Simulation summary

Formula  Symmetry  Functional  Result
MgCdSeS  P3m1  r2SCAN+rVV10 shifted to the HSE06 gap  calculated energy difference ΔE (absorption onset minus band gap) 0.04 eV; E_onset (direct absorption, α = 10/μm) 3.84 eV; optical absorption coefficient for vertical transitions at a wavelength of 589 nm 0.00 per μm; ideal solar cell efficiency η (thickness L = 0.5 μm, direct absorption) 12.6 %
Au3Bi4Pd  Pmm2  r2SCAN  Pd–Bi nearest-neighbor distance 2.79 angstrom; Pd–Au nearest-neighbor distance 2.86 angstrom; nearest-neighbour Au–Au distance 2.91 angstrom; Au–Bi nearest-neighbor distance 2.91 angstrom